Calculated properties

crystal & experimental value & theory & isotropic shear modulus [GPa] & isotropic Young's modulus [GPa] & isotropic Poisson's ratio & elastic constant C11 [GPa] & elastic constant C12 [GPa] & elastic constant C13 [GPa] \\
\hline
rutile-type CoF₂ & shear modulus 37.71 GPa (rutile, 298 K, Hill average from single-crystal elastic constants, ultrasonic pulse), Poisson's ratio 0.347 (rutile, 298 K, Hill average from single-crystal elastic constants, ultrasonic pulse) & DFT (r2SCAN) & 34.5 & 94.3 & 0.368 & 130 & 113 & 97.3 \\